Simulation summary

Q: What does r2SCAN meta-GGA give for the (001) surface of MgScGaO4 (P2/m)?
A: The surface energy is 0.51 J/m2.

Task: estimate the r2SCAN meta-GGA result for Zr7Sn16TcO48 (P-31m).
Answer: incompressibility 203 GPa

Q: What does r2SCAN+U, scaled to measurement give for Mg27Te16Se7S4 (F-43m)?
A: The photoluminescence (PL) emission energy of divalent manganese from r2SCAN with a Hubbard U correction is 1.70 eV.

Q: What does r2SCAN meta-GGA give for the (110) surface of LiAgCd2Ga2S6 (Pc)?
A: The surface energy is 0.47 J/m2.

Q: What does r2SCAN+U give for BaFeO4 (Pnma) (element: O, face: (0 0 1))?
A: The surface oxygen vacancy formation energy is 0.49 eV.

Task: estimate the r2SCAN+rVV10 result for K2Sc6Te9 (P-62m).
Answer: V/N 31.2 Å^3/atom

Task: estimate the r2SCAN meta-GGA result for NaSc3Ga4Hf2N10 (P3m1).
Answer: incompressibility 173 GPa

Task: estimate the r2SCAN+rVV10 result for Sc3ZrAlSi2Te (Cmcm).
Answer: net spin moment 0.00 μB/atom

Task: estimate the r2SCAN meta-GGA result for PdTi39N40 (I4).
Answer: V/N 9.5 Å^3/atom

Q: What does r2SCAN+rVV10 give for Na2SnSe3 (Cmc2_1)?
A: The formation energy from the elements is -0.89 eV atom⁻¹.

Task: estimate the a learned potential, on a structure that the potential relaxed and DFT didn't result for Ga2WN4 (I-4).
Answer: V_MLIP (MLIP-relaxed geometry, not DFT-relaxed) 13.36 Å^3/atom, MLIP formation energy (MLIP-relaxed structure, no DFT relaxation) -0.203 eV atom⁻¹ and MLP-predicted formation energy with respect to competing phases for a structure relaxed by the MLP only, without DFT 324 meV per atom

Task: estimate the r2SCAN meta-GGA result for RuAl2 (P6_222).
Answer: formation energy from the elements -0.75 eV atom⁻¹

Task: estimate the RPA, on RPBE's structures result for the (001) surface of TiPt5Si (P4/mmm) (sites: 1).
Answer: oxygen adsorption energy in the random phase approximation 0.55 eV, ΔE_ads of CO at the RPA level -0.86 eV and RPA adsorption energy of O relative to that of CO 1.42 eV

Q: What does r2SCAN+rVV10 give for AgTaMo2S6 (Cmc21)?
A: The V/N is 19.5 Å^3/atom.

Task: estimate the r2SCAN meta-GGA result for Hf5Sn2B8 (P-6m2).
Answer: formation energy from the elements -0.88 eV atom⁻¹

Task: estimate the revTPSS result for Au3GaAl8 (Pm-3m).
Answer: net spin moment 0.00 μB/atom

Q: What does r2SCAN meta-GGA give for the (11-2) surface of LiLu2BiO6 (P2_1/c)?
A: The surface energy is 1.14 J/m2.

Q: What does r2SCAN+D4 give for UO2(SeO4) (P-1)?
A: The net spin moment is 0.00 μB/atom.

Task: estimate the r2SCAN+rVV10 result for Rb11Al10Si10 (I4/m).
Answer: ρ 2.07 g/cm³, formation energy ΔEcp relative to the most competing phases 38 meV per atom, cohesive energy of the solid 3.14 eV atom⁻¹ and N(EF) 0.19 per eV per atom

Task: estimate the r2SCAN+rVV10 result for RbAl2Hf2N5 (P-3m1).
Answer: incompressibility 161 GPa

Task: estimate the r2SCAN meta-GGA result for SmZr2N3 (P6_3mc).
Answer: incompressibility 222 GPa

Q: What does r2SCAN meta-GGA give for V5ReSi2 (P-4m2) (species: CH4 O2)?
A: The energy liberated on incorporation of CH4 is 0.53 eV per molecule, the first-step CH4 uptake by mass is 1.5 %, the energy liberated on incorporation of O2 is 8.22 eV per molecule and the first-step O2 uptake by mass is 16.7 %.

Task: estimate the r2SCAN+rVV10 result for Ba2PtZnC6 (P-6m2).
Answer: calculated band gap 0.00 eV

Task: estimate the HSE06+D3 result for ScSbTe3 (Pnma).
Answer: calculated minimum direct energy gap 1.13 eV, calculated electronic band gap Eg with SOC included 0.89 eV, ρ 6.08 g/cm³ and formation energy ΔEcp relative to the most competing phases 29 meV per atom

Q: What does r2SCAN meta-GGA give for Hf3SnB8O20 (P1)?
A: The shear modulus is 137 GPa and the tensile modulus is 344 GPa.

Q: What does r2SCAN meta-GGA give for the (0001) surface of ScTi2Mo2Ru2 (R-3m)?
A: The surface energy is 2.43 J/m2.

Task: estimate the HSE06+D3 result for HgZn2S3 (Cmc2_1).
Answer: net spin moment 0.00 μB/atom

Q: What does r2SCAN meta-GGA give for YMnBi2 (P-3m1)?
A: The V/N is 28.2 Å^3/atom.

Q: What does G₀W₀@r2SCAN give for Mo2GaB2 (Pmmn) (start: r²SCAN)?
A: The quasiparticle renormalization factor Z at EF from G₀W₀ on top of r²SCAN is 0.72, the reduction in band dispersion at EF by G₀W₀ corrections to r²SCAN is 1 % and the occupied band width W_occ (G0W0 starting from r²SCAN) is 13.69 eV.

Task: estimate the derived from a search for surface states (r2SCAN+rVV10) result for La3AsSe3 (R3c) (remark: may differ on a face or cut of like energy).
Answer: fraction of the bulk semilocal band gap retained at the surface 100 %

Task: estimate the r2SCAN meta-GGA result for LaGaSn (P3m1).
Answer: V/N 27.1 Å^3/atom

Task: estimate the r2SCAN, against HSE06's band edges result for substitutional As on the Se site (As_{Se}) in BaDyAgSe3 (Cmcm) (remark: 4f levels left out).
Answer: dopant acceptor ionization energy EA − EV 0.55 eV and min(ET − EV, EC − ET) for the deepest defect level 0.55 eV